Computed values

compound  symmetry  functional  ΔE_f [eV atom⁻¹]
As1 Ga6 N1 P4  P3m1, #156  DFT-PBEsol  -0.28